* P42/nmc tetragonal ZrO₂, Gd on 6.25% of cation sites, compensating O vacancies on 1.56% of O sites, epitaxially strained to the (001) plane of the polar phase at -2% biaxial strain, in its own lowest-energy orientation, single Zr₃₀Gd₂O₆₃ SQS: r²SCAN+rVV10 V per cation 33.18 Å^3, mean in-plane stress (tensile positive) -6.4 GPa
* layered hexagonal (held flat) Zn0.67Mg0.33O with Ti on 2.08% of the cation sites and compensating vacancies on 2.08% of the cation sites, stress-free, one quasi-random Zn30Mg16TiO48 cell: r²SCAN+rVV10 V per cation 22.19 Å^3, c/a axial ratio 1.258
* tetragonal (P42/nmc) ZrO2 with Ce on 6.25% of the cation sites, clamped to the polar phase's (001) plane at 0% biaxial strain, in its own lowest orientation, one quasi-random Zr30Ce2O64 cell: r²SCAN+rVV10 V per cation 34.30 Å^3, mean in-plane stress (tensile positive) 1.5 GPa
* wurtzite-structure Al₀.₆₇Sc₀.₃₃N containing 4.17 at.% zinc and 4.17 at.% hafnium relative to total cations, cell and ions relaxed to zero stress, single Al₂₈Sc₁₆Hf₂Zn₂N₄₈ SQS cell: r²SCAN+rVV10 V per cation 23.47 Å^3, c/a axial ratio 1.519, average internal parameter u 0.3972
* tetragonal (P42/nmc) HfO2 with uncompensated vacancies on 6.25% of the O sites, stress-free, Hf32O60 cell: r²SCAN+rVV10 (remark: the tetragonal cell is distorted, and is tetragonal only on average) V per cation 32.80 Å^3
* wurtzite Al₀.₆₇Sc₀.₃₃N in which Mg replaces 2.08% of the cations and O replaces 2.08% of the anions, stress-free, single Al₃₁Sc₁₆MgN₄₇O special quasirandom structure, collective polarization reversal through the hexagonal-BN-like intermediate: r²SCAN+rVV10 transition-state cell volume normalised by the number of cation sites 22.07 Å^3, transition-state c/a ratio 1.294, calculated band gap Eg (at the transition state) 2.19 eV
* wurtzite ZnO with Be on 8.33% of the cation sites, stress-free, one quasi-random Zn44Be4O48 cell, lowest unconstrained path found for polarization reversal in 48 formula units: r²SCAN+rVV10 transition-state cell volume normalised by the number of cation sites 22.89 Å^3, transition-state c/a ratio 1.616, calculated band gap Eg (at the transition state) 1.45 eV
* HfO₂:Dy (Pca2₁, 6.25% cation-site substitution, 1.56% of O sites vacant for charge balance), cell and ions relaxed to zero stress, single Hf₃₀Dy₂O₆₃ SQS cell: r²SCAN+rVV10 V per cation 33.50 Å^3, mean polar shift of the anions from ideal fluorite positions 0.273 Å
* noncentrosymmetric orthorhombic Pca2₁ polymorph of ZrO₂, polar-phase (001) in-plane lattice, ε∥ = -3%, this phase in its lowest-energy epitaxial orientation: r²SCAN+rVV10 V per cation 33.41 Å^3, mean in-plane stress (tensile positive) -4.7 GPa
* Pca2_1 ZrO₂:Si with 6.25% Si on the cation sublattice and 3.12% uncompensated O vacancies on the O sublattice, cell and ions relaxed to zero stress, single Zr₃₀Si₂O₆₂ SQS cell: r²SCAN+rVV10 V per cation 33.51 Å^3, mean polar shift of the anions from ideal fluorite positions 0.234 Å
* P42/nmc tetragonal Hf₀.₅Zr₀.₅O₂, Ga on 12.5% of cation sites, compensating O vacancies on 3.12% of O sites, cell and ions relaxed to zero stress, single Hf₁₄Zr₁₄Ga₄O₆₂ SQS cell: r²SCAN+rVV10 (remark: the tetragonal cell is distorted, and is tetragonal only on average) V per cation 32.88 Å^3
* Hf₀.₅Zr₀.₅O₂:Y (Pca2₁, 6.25% cation-site substitution, 1.56% of O sites vacant for charge balance), cell and ions relaxed to zero stress, single Hf₁₅Zr₁₅Y₂O₆₃ SQS cell: r²SCAN+rVV10 V per cation 33.86 Å^3, mean polar shift of the anions from ideal fluorite positions 0.272 Å
* antipolar Pbca-HfO₂ with 1.56% O-site vacancies that are not charge-compensated, in its most stable orientation for a coherent match to the (001) plane of the polar polymorph under +2% biaxial strain, Hf₃₂O₆₃ supercell: r²SCAN+rVV10 V per cation 33.51 Å^3, mean in-plane stress (tensile positive) 8.0 GPa
* halite-type Al₀.₈₃Sc₀.₁₇N with yttrium replacing 8.33% of the host cations, cell and ions relaxed to zero stress, single Al₃₆Sc₈Y₄N₄₈ SQS cell: r²SCAN+rVV10 V per cation 18.76 Å^3
* Ga-doped wurtzite ZnO with Ga on 8.33% of cation sites and charge-compensating vacancies on 4.17% of cation sites, cell and ions relaxed to zero stress, single Zn₄₂Ga₄O₄₈ SQS cell: r²SCAN+rVV10 V per cation 23.30 Å^3, c/a axial ratio 1.604, average internal parameter u 0.3817
* wurtzite-type AlN with scandium substituted on 25% of the cation sites, (0001)-oriented film at +3% biaxial strain, single Al₃₆Sc₁₂N₄₈ special quasirandom structure: r²SCAN+rVV10 V per cation 22.97 Å^3, c/a axial ratio 1.454, average internal parameter u 0.4076, mean in-plane stress (tensile positive) 9.0 GPa
* wurtzite AlN with Lu on 33.3% of the cation sites, (0001) film at -2% biaxial strain, one quasi-random Al32Lu16N48 cell: r²SCAN+rVV10 V per cation 23.81 Å^3, c/a axial ratio 1.609, average internal parameter u 0.3829, mean in-plane stress (tensile positive) -5.9 GPa
* wurtzite-type Ga₀.₇₅Sc₀.₂₅N with boron substituted on 16.7% of the cation sites, cell and ions relaxed to zero stress, single Ga₂₈Sc₁₂B₈N₄₈ SQS cell: r²SCAN+rVV10 V per cation 22.00 Å^3, c/a axial ratio 1.586, average internal parameter u 0.3885
* wurtzite-type Al₀.₈₃Sc₀.₁₇N with lutetium substituted on 4.17% of the cation sites, cell and ions relaxed to zero stress, single Al₃₈Sc₈Lu₂N₄₈ SQS cell: r²SCAN+rVV10 V per cation 22.33 Å^3, c/a axial ratio 1.568, average internal parameter u 0.3876
* polar orthorhombic (Pca21) HfO2 with Ca on 3.12% of the cation sites and compensating vacancies on 1.56% of the O sites, stress-free, one quasi-random Hf31CaO63 cell, uniform polarization reversal with the polar and spacer layers swapping roles: r²SCAN+rVV10 (remark: another path to the same state is lower) transition-state cell volume normalised by the number of cation sites 35.39 Å^3, calculated band gap Eg (at the transition state) 4.17 eV
* wurtzite-structure AlN containing 25 at.% calcium and 25 at.% silicon relative to total cations, unstressed, one Al₂₄Ca₁₂Si₁₂N₄₈ SQS, +P to −P along the lowest unconstrained path located, 48 f.u. switched: r²SCAN+rVV10 transition-state cell volume normalised by the number of cation sites 23.21 Å^3, transition-state c/a ratio 1.556, calculated band gap Eg (at the transition state) 2.69 eV
* (Hf, C)-codoped rock-salt AlN with 8.33% of the cations replaced by Hf and 8.33% of the anions by C, cell and ions relaxed to zero stress, single Al₄₄Hf₄C₄N₄₄ SQS cell: r²SCAN+rVV10 V per cation 17.40 Å^3
* ZrO₂:Ba (Pca2₁, 3.12% cation-site substitution, 1.56% of O sites vacant for charge balance), -1% biaxially strained (111) film, disorder represented by a single Zr₃₁BaO₆₃ SQS, concerted polarization flip, polar and spacer layers exchanging roles: r²SCAN+rVV10 transition-state cell volume normalised by the number of cation sites 34.18 Å^3, calculated band gap Eg (at the transition state) 4.26 eV
* antipolar o-ZrO₂ (Pbca) with 12.5% Sm cation substitution compensated by 3.12% vacancies on the O sublattice, cell and ions relaxed to zero stress, single Zr₂₈Sm₄O₆₂ SQS cell: r²SCAN+rVV10 V per cation 34.66 Å^3
* wurtzite-structure GaN containing 4.17 at.% zinc and 2.08 at.% tantalum relative to total cations, cell and ions relaxed to zero stress, single Ga₄₅Zn₂TaN₄₈ SQS cell: r²SCAN+rVV10 V per cation 22.79 Å^3, c/a axial ratio 1.626, average internal parameter u 0.3770
* Ca,Nb co-doped antipolar orthorhombic Pbca Hf₀.₅Zr₀.₅O₂ with 6.25% Ca and 12.5% Nb on the cation sites, cell and ions relaxed to zero stress, single Hf₁₃Zr₁₃Nb₄Ca₂O₆₄ SQS cell: r²SCAN+rVV10 V per cation 33.26 Å^3
* antipolar o-ZrO₂ (Pbca) with 6.25% Sc cation substitution compensated by 1.56% vacancies on the O sublattice, epitaxially strained to the (111) plane of the polar phase at +1% biaxial strain, in its own lowest-energy orientation, single Zr₃₀Sc₂O₆₃ SQS: r²SCAN+rVV10 V per cation 34.12 Å^3, mean in-plane stress (tensile positive) 4.2 GPa
* ZB Al₀.₇₅Sc₀.₂₅N:Mg,O (2.08% of cations replaced by Mg, 2.08% of anions by O), cell and ions relaxed to zero stress, single Al₃₅Sc₁₂MgN₄₇O SQS cell: r²SCAN+rVV10 V per cation 22.69 Å^3
* Ce-doped polar orthorhombic Hf₀.₅Zr₀.₅O₂ (Pca2₁) with Ce on 12.5% of cation sites, fully relaxed, one Hf₁₄Zr₁₄Ce₄O₆₄ SQS, uniform switching through the tetragonal P4_2/nmc structure: r²SCAN+rVV10 transition-state cell volume normalised by the number of cation sites 34.43 Å^3, calculated band gap Eg (at the transition state) 2.49 eV
* polar orthorhombic (Pca21) Hf0.5Zr0.5O2, (111) film at -3% biaxial strain, one quasi-random Hf16Zr16O64 cell, lowest unconstrained path found for polarization reversal in 32 formula units: r²SCAN+rVV10 transition-state cell volume normalised by the number of cation sites 32.36 Å^3, calculated band gap Eg (at the transition state) 4.65 eV
* polar orthorhombic (space group No. 29) HfO₂ with Sc on 6.25% of cation sites, compensating V_O on 1.56% and uncompensated V_O on 3.12% of O sites, fully relaxed, one Hf₃₀Sc₂O₆₁ SQS, uniform switching through the tetragonal P4_2/nmc structure: r²SCAN+rVV10 transition-state cell volume normalised by the number of cation sites 32.93 Å^3, calculated band gap Eg (at the transition state) 1.67 eV
* Hf₀.₅Zr₀.₅O₂:Ca (Pca2₁, 3.12% cation-site substitution, 1.56% of O sites vacant for charge balance), (111)-oriented film at +1% epitaxial strain, biaxial, one Zr₁₆Hf₁₅CaO₆₃ special quasirandom structure, uniform switching through the t-phase: r²SCAN+rVV10 transition-state cell volume normalised by the number of cation sites 33.83 Å^3, calculated band gap Eg (at the transition state) 4.39 eV